First-principles data

Calculations on BiSb5Te5Se (space group P3m1) with PBE+D3(BJ) yield an excess enthalpy over a mechanical mixture of P3m1 Bi6Te5Se and P3m1 Sb6Te5Se of 14.25 meV/atom.
With PBE+D4, we obtain for Bi5SbTe5Se (space group P3m1) an excess enthalpy over a mechanical mixture of P3m1 Bi6Te5Se and P3m1 Sb6Te5Se of 6.470 meV/atom.